{"formula": "Tl₃GaTe₄", "sg": "I-42m, No. 121", "xc": "r²SCAN+rVV10", "G-modulus [GPa]": 15, "elastic modulus [GPa]": 37}
{"formula": "ScMnSi", "sg": "P-62m, No. 189", "xc": "r2SCAN", "G-modulus [GPa]": 75, "elastic modulus [GPa]": 178}
{"formula": "SrIn₂", "sg": "P6₃/mmc, No. 194", "xc": "r2SCAN", "G-modulus [GPa]": 32, "elastic modulus [GPa]": 75}
{"formula": "BaCd₂P₂", "sg": "P-3m1, No. 164", "xc": "r2SCAN", "G-modulus [GPa]": 35, "elastic modulus [GPa]": 87}